Calculated properties

At the LDA level, hexagonal intermetallic LaPdSn [#189] (+1.5% uniaxial strain along [11-20]) shows a calculated energy gap of 0.00 eV.

At the HSE06 level, Mg2ZnO3 [Immm] shows a calculated energy gap of 4.70 eV.

According to SCAN+rVV10, cubic intermetallic CaZrZnGa [#216] has a calculated energy gap of 0.00 eV.

At the r2SCAN level, tetragonal Sn3Si7 (tin silicide) [#119] (+3% uniaxial strain along [110], other dimensions held) shows a calculated energy gap of 0.00 eV.

At the mTASK level, Mg2ZnCd3Se3Te3 [Cm] shows a calculated energy gap of 2.53 eV.

Experiment gives unstrained OsSi2 (orthorhombic, Cmce) a band gap of 1.4 eV. At the r2SCAN level, cubic osmium disilicide [#225] (on the lattice of FeSi2) shows a calculated energy gap of 0.00 eV.

According to HSE06, tetragonal Ga2Se2Te [#109] (-1% uniaxial strain along [001]) has a calculated energy gap of 2.65 eV.

According to PBEsol, rhombohedral Al5P2AsSb2 [#160] (on the lattice of Ga5P2AsSb2) has a calculated energy gap of 0.19 eV.

According to HSE03, rhombohedral InGaSe2 (indium gallium selenide) [#166] has a calculated energy gap of 0.00 eV.

Experiment gives ZnAg2GeS4 (I-42m) a band gap of 2.5 eV (tetragonal). According to r²SCAN+D3(BJ)-ATM, stannite ZnAg2GeS4 has a calculated energy gap of 1.04 eV.

According to HSE12, MnCoAl [P4/nmm] (remark: doubtful: it relaxed to a cell whose proportions differ from the given one's by over 8%) has a calculated energy gap of 0.00 eV.

According to MS2, InAl2PAs2 [I-4m2] has a calculated energy gap of 1.59 eV.

According to r²SCAN+SOC, monoclinic Ga2Cu2SeTe3 [#5] (-3.6% biaxial strain in the (001) plane) has a calculated energy gap of 0.61 eV.

Measurements on AgAlTe2 (I-42d) find a band gap of 2.27 eV. According to HSE06, tetragonal silver aluminum telluride [#115] has a calculated energy gap of 1.43 eV.

At the LDA level, scheelite zirconium germanate (at 15 GPa) shows a calculated energy gap of 4.21 eV.

According to HSE06, rhombohedral FrRb2Ag3Sb2 (francium rubidium silver antimonide) [#166] has a calculated energy gap of 1.75 eV.

According to mBJ, perovskite potassium zinc fluoride has a calculated energy gap of 6.79 eV.

According to HSE06, rhombohedral Si5C3 [#160] (-2% uniaxial strain along [0001]) has a calculated energy gap of 0.00 eV.

At the HSE06 level, orthorhombic CuAuAgSbSe4 [#16] shows a calculated energy gap of 0.00 eV.

According to HSE06, monoclinic HPbOI [#12] has a calculated energy gap of 3.01 eV.

According to r²SCAN+rVV10, tetragonal intermetallic AgRhCo4Al6 [#139] has a calculated energy gap of 0.00 eV.

According to DD-r²SCANH+SOC, monoclinic lithium metasilicate [#9] has a calculated energy gap of 9.57 eV.

At the PBEsol level, trigonal Si2GeSn [#156] (at 0.5 GPa) shows a calculated energy gap of 0.00 eV.

At the PBEsol level, trigonal ScAlWO6 (scandium aluminum tungsten oxide) [#163] shows a calculated energy gap of 2.87 eV.